RPBE on r²SCAN geometries run on F-terminated Si(100)-(2×1) (one F per dimer atom), one impact of a neutral 5 eV F atom, normal incidence, b = 1.31 Å and 0.63 Å to Si atoms at 2.5 Å and 3.9 Å below the top respectively, T_s = 0 K (remark: not checked against measurements; one trajectory, not a mean) finished: permanent energy change from the F impact (relaxed slab with the F and any ejected species at rest, vs. untouched slab and free projectile) = -1.83 eV
r²SCAN+rVV10 on r²SCAN geometries run on Mo(110)-(2×1)-O, 0.5 ML O in threefold hollow sites, one impact of a neutral 50 eV Ar atom, incident at 75° from the normal, on a line that passes 1.77 Å from O 1.1 Å above the top and 0.94 Å from O 1.1 Å above the top, slab at 0 K (remark: not checked against measurements; one trajectory, not a mean) finished: ΔE from the pre-impact slab and free projectile to the relaxed slab and everything that left it, at rest = 0.43 eV
r²SCAN+rVV10 on r²SCAN geometries run on hydroxylated monoclinic HfO2(001), with 7.6 bridging OH per nm², after adding 7.6 HF per nm², one impact of a neutral 25 eV Ar atom, incident along the normal, aimed at a point 0.1 Å from the highest Hf atom, on a line that passes 0.70 Å from F at the top and 1.99 Å from H at the top, slab at 0 K (remark: not checked against measurements; a longer run might end differently; one trajectory, not a mean) finished: ΔE from the pre-impact slab and free projectile to the relaxed slab and everything that left it, at rest = 3.36 eV
PBEsol on r²SCAN geometries run on α-cristobalite SiO2(101) with 4.9 single silanols per nm², after adding 4.9 HCl per nm², one impact of a neutral 50 eV Ar atom, incident along the normal, aimed at a point 0.1 Å from the highest Si atom, on a line that passes 1.42 Å from Cl 2.3 Å above the top and 0.07 Å from H 0.8 Å above the top, slab at 0 K (remark: not checked against measurements; a longer run might end differently; one trajectory, not a mean) finished: permanent energy change from the Ar impact (relaxed slab with the Ar and any ejected species at rest, vs. untouched slab and free projectile) = 4.91 eV